DFT results

formula, case, functional, remark, result
Rh(hfac)(CO)2 adsorbed on Rh(111) precovered with 7.6 O per nm², "1.57 nm² cell, hfac: hexafluoroacetylacetonate", optB88-vdW//rev-vdW-DF2, "the same calculation in rev-vdW-DF2 missed its lab check on clean surfaces; the layer rearranges into a higher form than its reference, and a lower one may exist; the layer has a lower arrangement that the search missed; the search may have missed a lower arrangement of the layer", binding energy to the surface (negative if bound) -2.07 eV; coverage-induced change in adsorption energy from the clean surface (positive if weaker) 1.34 eV
H2 on Br-precovered Mo(321) (7.2 Br/nm²), simulation cell of 1.11 nm² in the surface plane, rev-vdW-DF2, this method missed its lab check on clean surfaces, binding energy to the surface (negative if bound) -0.22 eV